First-principles data

[ωB97M-V//ωB97X-D3(BJ)] gaseous RuBr2(CO)3, name: dibromotricarbonylruthenium (remark: not checked against measurements): VIE = 9.27 eV, adiabatic ionization energy = 8.83 eV, EA (vertical) = 2.39 eV, EA (adiabatic) = 2.84 eV, vertical detachment energy of the anion = 3.21 eV
[PBE0-D3(BJ)//ωB97X-D3(BJ)] gaseous In(dmae), name: (2-dimethylaminoethoxo)indium (remark: not checked against measurements): VIE = 7.59 eV, adiabatic ionization energy = 7.47 eV
[B2GP-PLYP-D3(BJ)//ωB97X-D3(BJ)] gaseous guan, name: the neutral radical of the N,N'-diisopropyl-2-dimethylamidoguanidinato ligand (remark: not checked against measurements): VIE = 8.17 eV, ionization energy (adiabatic, cation rearranged) = 5.27 eV, EA (vertical) = 1.86 eV, vertical detachment energy of the anion = 2.29 eV
[PBE0-D3(BJ)//ωB97X-D3(BJ)] gaseous GaH3(py), name: trihydrido(pyridine)gallium (remark: not checked against measurements): VIE = 9.26 eV, adiabatic ionization energy = 8.27 eV, EA (vertical) = 0.28 eV, EA (adiabatic) = 0.68 eV, vertical detachment energy of the anion = 0.92 eV
[ωB97M-V//ωB97X-D3(BJ)] gaseous PbMe2, name: dimethyllead (remark: not checked against measurements): VIE = 7.99 eV, adiabatic ionization energy = 7.69 eV, EA (vertical) = 0.54 eV, EA (adiabatic) = 0.63 eV, vertical detachment energy of the anion = 0.66 eV
[r2SCAN-D4//ωB97X-D3(BJ)] gaseous GeO, name: germanium monoxide (remark: this method's mean absolute error is over its lab check's limit): VIE = 11.06 eV
[r2SCAN-D4//ωB97X-D3(BJ)] gaseous HfF4(CO), name: carbonyltetrafluorohafnium (remark: not checked against measurements): VIE = 13.03 eV, EA (adiabatic) = 1.36 eV, vertical detachment energy of the anion = 2.57 eV
[CCSD(T)//ωB97X-D3(BJ)] gaseous BHCl2, name: dichloroborane: VIE = 12.03 eV, adiabatic ionization energy = 11.46 eV
[CCSD(T)//ωB97X-D3(BJ)] gaseous SiOCl2, name: dichlorooxosilicon: VIE = 11.35 eV, adiabatic ionization energy = 10.75 eV
[CCSD(T)//ωB97X-D3(BJ)] gaseous TiCpCl2, name: dichloro(cyclopentadienyl)titanium (remark: not checked against measurements): VIE = 7.73 eV, adiabatic ionization energy = 7.63 eV, EA (vertical) = 1.03 eV, EA (adiabatic) = 1.33 eV, vertical detachment energy of the anion = 1.65 eV
[ωB97M-V//ωB97X-D3(BJ)] gaseous AlCl(NHMe), name: chloro(methylamido)aluminium (remark: not checked against measurements): VIE = 8.05 eV, adiabatic ionization energy = 7.06 eV, EA (vertical) = 1.31 eV, EA (adiabatic) = 1.82 eV, vertical detachment energy of the anion = 2.25 eV
[CCSD(T)//ωB97X-D3(BJ)] gaseous BrF, name: bromine monofluoride (remark: not checked against measurements): VIE = 11.72 eV, adiabatic ionization energy = 11.66 eV, EA (vertical) = 0.84 eV, EA (adiabatic) = 2.20 eV, vertical detachment energy of the anion = 3.67 eV
[PBE0-D3(BJ)//ωB97X-D3(BJ)] gaseous GaClI, name: chloroiodogallium (remark: not checked against measurements): VIE = 8.69 eV, adiabatic ionization energy = 7.77 eV, EA (adiabatic) = 3.03 eV
[PBE0-D3(BJ)//ωB97X-D3(BJ)] gaseous MoCl5(NCO), name: pentachloro(isocyanato)molybdenum (remark: not checked against measurements): VIE = 10.54 eV, ionization energy (adiabatic, cation rearranged) = 9.10 eV, EA (vertical) = 4.39 eV, EA (adiabatic) = 4.71 eV, vertical detachment energy of the anion = 4.76 eV
[PBE0-D3(BJ)//ωB97X-D3(BJ)] gaseous GaMeI, name: iodo(methyl)gallium (remark: not checked against measurements): VIE = 7.69 eV, adiabatic ionization energy = 6.72 eV, EA (adiabatic) = 1.99 eV
[PBE0-D3(BJ)//ωB97X-D3(BJ)] gaseous Si(NMe2)3(OiPr), name: tris(dimethylamino)(isopropoxy)silane (remark: not checked against measurements): VIE = 7.37 eV, adiabatic ionization energy = 6.91 eV
[ωB97M-V//ωB97X-D3(BJ)] gaseous YF, name: yttrium monofluoride (remark: not checked against measurements): VIE = 6.68 eV, EA (vertical) = 0.08 eV
[ωB97M-V//ωB97X-D3(BJ)] gaseous AsCl2(NHMe), name: dichloro(methylamino)arsine (remark: not checked against measurements): VIE = 9.79 eV, EA (adiabatic) = 1.42 eV, vertical detachment energy of the anion = 3.02 eV
[r2SCAN-D4//ωB97X-D3(BJ)] gaseous SnO, name: tin monoxide (remark: not checked against measurements): VIE = 10.02 eV, adiabatic ionization energy = 9.59 eV, EA (vertical) = 0.67 eV, EA (adiabatic) = 0.77 eV, vertical detachment energy of the anion = 0.77 eV
[B2GP-PLYP-D3(BJ)//ωB97X-D3(BJ)] gaseous PtOBr2, name: dibromooxoplatinum (remark: not checked against measurements; a ground state's spin is unsure; lacks the spin-orbit correction): VIE = 10.11 eV
[CCSD(T)//ωB97X-D3(BJ)] gaseous Be(OH)2, name: dihydroxoberyllium (remark: not checked against measurements): VIE = 12.19 eV, adiabatic ionization energy = 11.60 eV
[PBE0-D3(BJ)//ωB97X-D3(BJ)] gaseous TiCl(OH)2, name: chlorodihydroxotitanium (remark: not checked against measurements): VIE = 8.27 eV, adiabatic ionization energy = 7.94 eV, EA (vertical) = 0.25 eV
[PBE0-D3(BJ)//ωB97X-D3(BJ)] gaseous CaS, name: calcium monosulfide (remark: not checked against measurements): VIE = 6.88 eV, adiabatic ionization energy = 6.69 eV, EA (vertical) = 1.29 eV, EA (adiabatic) = 1.38 eV, vertical detachment energy of the anion = 1.42 eV
[ωB97M-V//ωB97X-D3(BJ)] gaseous Zn(SMe), name: (methanethiolato)zinc (remark: not checked against measurements): VIE = 7.82 eV, adiabatic ionization energy = 7.76 eV, EA (vertical) = 1.46 eV, EA (adiabatic) = 1.68 eV, vertical detachment energy of the anion = 1.95 eV
[CCSD(T)//ωB97X-D3(BJ)] gaseous TMDSO, name: 1,1,3,3-tetramethyldisiloxane: VIE = 10.33 eV, adiabatic ionization energy = 9.48 eV
[ωB97M-V//ωB97X-D3(BJ)] gaseous AlMe2, name: dimethylaluminium (remark: not checked against measurements): VIE = 6.86 eV, EA (vertical) = 0.62 eV, EA (adiabatic) = 0.93 eV, vertical detachment energy of the anion = 1.14 eV
[r2SCAN-D4//ωB97X-D3(BJ)] gaseous IrO2F2, name: difluorodioxoiridium (remark: not checked against measurements): VIE = 10.68 eV, adiabatic ionization energy = 10.56 eV, EA (vertical) = 2.43 eV, EA (adiabatic) = 4.07 eV
[PBE0-D3(BJ)//ωB97X-D3(BJ)] gaseous ReH4, name: rhenium tetrahydride (remark: not checked against measurements): VIE = 8.06 eV, adiabatic ionization energy = 8.09 eV, EA (vertical) = 1.20 eV, EA (adiabatic) = 1.46 eV, vertical detachment energy of the anion = 3.02 eV
[ωB97M-V//ωB97X-D3(BJ)] gaseous HfF3(NMe2), name: (dimethylamido)trifluorohafnium (remark: not checked against measurements): VIE = 9.09 eV, EA (adiabatic) = 0.06 eV, vertical detachment energy of the anion = 1.61 eV
[B2GP-PLYP-D3(BJ)//ωB97X-D3(BJ)] gaseous Hf(iPr)(OMe)3, name: isopropyltrimethoxohafnium (remark: not checked against measurements): VIE = 8.04 eV, adiabatic ionization energy = 7.21 eV
[CCSD(T)//ωB97X-D3(BJ)] gaseous AlF3(SMe2), name: (dimethyl sulfide)trifluoroaluminium (remark: not checked against measurements): VIE = 11.22 eV, AIE (cation is a loosely bound fragment complex) = 9.59 eV, adiabatic electron affinity (anion is a weakly bound complex of fragments) = 0.94 eV, negative-ion vertical detachment energy (ion made up of loosely held fragments) = 4.68 eV
[B2GP-PLYP-D3(BJ)//ωB97X-D3(BJ)] gaseous MgBr(NH2), name: amidobromomagnesium (remark: not checked against measurements): VIE = 9.14 eV, adiabatic ionization energy = 8.87 eV, EA (vertical) = 0.19 eV, EA (adiabatic) = 0.66 eV, vertical detachment energy of the anion = 1.38 eV